First-principles data

Li6Co2OF11 (P1)
functional: r²SCAN+U
net magnetization: 0.058 T

Fr2AmF6 (P-3m1)
functional: DFT-r2SCAN
net magnetization: 0.30 T

ordered Sr0.5Ca2.5Mn2GaO8 (Pm)
functional: r²SCAN+U
net magnetization: 0.50 T
P(EF): 100 %

Sr2Eu(PO4)2 (R-3m)
functional: DFT-r2SCAN
net magnetization: 0.49 T